r2SCAN+rVV10 gives Ti₅Bi₄ [I4/m] a formation energy of -0.27 eV per atom.
r2SCAN+rVV10 gives NaBaBO₃ [C2/m] a bulk modulus of 77 GPa.
r2SCANh gives spinel zinc indate a formation energy of -1.77 eV per atom.
r2SCAN gives Hf₂N₂S [P3̄m1] a formation energy of -1.98 eV per atom.
r2SCAN gives a (011̄2) slab of V₈Co [R3̄] a surface energy of 2.78 J/m².
r2SCAN+rVV10 predicts that a (100) slab of lithium calcium orthosilicate [I4̄2m] has a surface energy of 1.35 J/m².
r2SCAN+U gives barium nickel tungstate [Fm3̄m] a density of 7.70 g/cm³ and an energy above competing phases of -31 meV/atom.
r2SCAN predicts that a (0001) slab of Ti₃V₂Si₃ [P6₃/mcm] has a surface energy of 2.30 J/m².